Task: estimate the RPBE ΔSCF on r2SCAN+rVV10 geometries result for a Bi atom (bonded to 3 Cl) of gaseous bismuth trichloride (BiCl3) (free molecule) (remark: its lab check passed, but lacked some of these elements).
Answer: core-level Bi 4f7/2 binding-energy shift (relative to Bi bonded to 3 C in gaseous BiMe3) 3.15 eV